crystal, space group, system, theory, remark, result
rhodium metal (Rh), "Fm-3m, #225", substitutional Si on the Rh site at the (111) intrinsic stacking fault, r2SCAN meta-GGA, -, "Bader charge of Si at the site nearest the fault plane 0.66 e; distance between silicon and its closest atom, for Si on the site nearest the fault plane 2.644 Å; QTAIM charge of Si at a site remote from the fault 0.66 e; d_NN(Si) far from the fault 2.657 Å; relaxation volume far from the fault -1.7 Å3"
bond-breaking step MoF6* → MoF5* + fluorine adatom on molybdenum (110) with a preadsorbed CH3 density of 5.3 nm⁻², -, supercell area of 1.12 nm², harmonic transition-state theory on r2SCAN+rVV10//rev-vdW-DF2, "the same calculation in rev-vdW-DF2 missed its lab check on clean surfaces' barriers; the barrier may be too high, as the path starts above the reactants' lowest state; may be too fast, as any rise to the separated fragments isn't counted", "log10 of the forward rate coefficient in s⁻¹ at 200 °C 9.7; log10 of the forward rate coefficient in s⁻¹ at 300 °C 10.3; log10 of the forward rate coefficient in s⁻¹ at 400 °C 10.7; log10 of the reactive sticking coefficient at 300 °C, neglecting site blocking by the layer 0.0"
the gas-phase dissociative ionization e⁻ + MoCl2(OEt) → MoCl(OEt)⁺ + Cl + 2 e⁻, -, -, B2GP-PLYP-D3(BJ)//ωB97X-D3(BJ), not checked against measurements, thermodynamic threshold (T = 0 K) 11.44 eV
gaseous Zr(MeCp)2Me(OMe), -, name: methoxo(methyl)bis(methylcyclopentadienyl)zirconium, ωB97M-V//ωB97X-D3(BJ), the ion is at best metastable, zirconium 4d content of the orbital containing the added electron in the relaxed negative ion 64 %; carbon 2p content of the orbital containing the added electron in the relaxed negative ion 25 %; share of the attached electron's orbital in the relaxed anion not accounted for by the isolated atoms' occupied shells 5 %; root-mean-square orbital radius r_rms of the excess electron (relaxed anion) 2.0 Å
oxygen vacancy in low-density amorphous InGaZnO4 (4.75 g/cm³), -, "number of atoms: 168, sample index: 7", r2SCAN meta-GGA, a learned potential made the glass; not checked against measurements; the RPA puts such levels lower in energy, "depth of the thermodynamic transition level ε(+2/0) below the CBM, using the most stable site for each charge 0.03 eV"
clean W(110) surface, -, "(cyclopentadienyl)tris(dimethylamido)hafnium adsorbed on a full inhibitor layer of 1-hexyne (bound by BuCCH → C6H9* + ½ H2; 5.4 per nm²), less one molecule per cell,, surface cell area 1.48 nm²", transition-state theory on r2SCAN+rVV10, not checked against measurements; with estimated vibrations, base-10 logarithm of the rate constant for desorption of the intact molecule in s⁻¹ at 150 °C 12.5
one Cl atom replacing one O atom in amorphous In-Ga-Zn oxide (In:Ga:Zn atomic ratio 1:3:6), -, "at an O site originally bonded to In at 2.12 Å, Zn at 2.15 Å, In at 2.29 Å, In at 2.41 Å, Fermi level at the conduction band minimum, against ½Cl2 and ½O2", HSE06 (relaxed in HSE06), a learned potential made the glass; not checked against measurements; one site in one model, formation energy of the defect in the -1 charge state 0.40 eV
SiCl3F adsorbed on C49 TiSi2(021) with Si termination (a < c < b setting), -, -, rev-vdW-DF2, this method missed its lab check, "adsorption energy (negative values indicate binding) -0.34 eV; ΔE_form (ref. HF(g), SiH4(g), HCl(g), H2(g)) -3.98 eV"
a free-standing (-101) film of 12 cation layers cut from monoclinic (P21/c) Hf0.5Zr0.5O2, -, "Hf and Zr in alternate planes, bare", PBEsol on r2SCAN+rVV10 geometries, not checked against measurements, E_surf (mean of both faces) 1.42 J/m2; E_rel (reference: bulk monoclinic P21/c) 258.1 meV per cation; absolute value of the vacuum-level discontinuity across the film 0.01 eV
gas-phase ion-pair formation e⁻ + MgHEt → MgEt⁺ + H⁻ + e⁻, -, -, r2SCAN-D4//ωB97X-D3(BJ), not checked against measurements, thermodynamic threshold (T = 0 K) 8.64 eV
gas-phase reaction V(NH2)4⁻ → V(NH2)3⁻ + NH2, -, -, ωB97M-V//ωB97X-D3(BJ), not checked against measurements, dissociation energy at 0 K 3.40 eV
added Al atom in a-Ta40W35Si25, -, "relaxed from the largest voids, site-averaged", RPBE on r2SCAN geometries, the same calculation in r2SCAN missed its lab check; a learned potential made the glass; some hops end in hardly any well; other atoms move most in some hops; some hops don't start from their lowest state; the glass settled further at some sites; single hops understate the barrier to diffusion, lowest barrier for a single hop 1.15 eV; E_sol at the TS of the minimum-barrier hop (vs. bulk Al) 1.77 eV
"freestanding (111)-oriented ZrO2 thin film 5 cation layers thick, cut from the ferroelectric orthorhombic Pca2_1 phase", -, "polar c axis, OH⁻ groups added to the positive face and H⁺ ions to the negative face, 2 of each per 46 Å² surface cell", r2SCAN+rVV10, not checked against measurements, percentage change from bulk in the separation of cation layers 1 and 2 (labelled from the positively polarised face) -0.8 %; percentage change from bulk in the separation of cation layers 2 and 3 (labelled from the positively polarised face) -2.5 %; percentage change from bulk in the separation of cation layers 3 and 4 (labelled from the positively polarised face) -2.4 %; percentage change from bulk in the separation of cation layers 4 and 5 (labelled from the positively polarised face) -0.8 %
carbon (C), "Fd-3m, #227", "C–C complex (C_i–C_i), charge +1, spin 1/2, about C2h symmetry, nucleus: C with 4 C at 1.41 to 1.56 Å, 3.25 Å from the atom with the most spin, mean of 2 alike", PBEsol on HSE06 geometries, not a gapped ground state in this method, isotropic ¹³C hyperfine coupling constant 10.9 MHz; axial component b of the carbon-13 hyperfine tensor (A∥ = a + 2b) 2.07 MHz; spin density integrated over the atom's Voronoi cell 0.015 electrons
second saddle point along the path for aqueous-phase Si–N cleavage by H2F3⁻ in a Si(OH)3–N(SiH3)2 cluster representing silicon nitride, -, "3 further explicit waters, etchant at 1 mol/L, associative path; at this point: H transfer", ωB97M-V/SMD//B3LYP-D4, -, Si-N Wiberg bond order (bond to the leaving group) 0.58; central Si atomic charge (IAO) 1.86 e; charge of the departing N atom in the intrinsic atomic orbital basis -1.23 e
the aqueous cleavage of the Si-N bond of Si(NH2)3-N(SiH3)2 (a cluster model of silicon nitride) by HF with acetic acid, -, "3 further explicit waters, etchant at 1 mol/L, its parts already together, associative path", PBE0-D3(BJ)/SMD//B3LYP-D4, "this method missed its lab check; probably overstates the barrier, as another protonated group would leave first; another path, with a much lower barrier, may be taken instead; ωB97M-V's Si-N barriers are far below those from measured etch rates", largest free energy barrier at 25 °C measured from the reactants or any preceding on- or off-pathway minimum 84.6 kJ/mol; lg(k/s⁻¹) per bond from Eyring theory at 25 °C and c(preassociated etchant) = 1 mol/L -2.0